formula	symmetry	method	relative energy E_rel vs. the P63mc (form 1) polymorph [meV/atom]
3C-silicon carbide	F-43m	LDA	0.74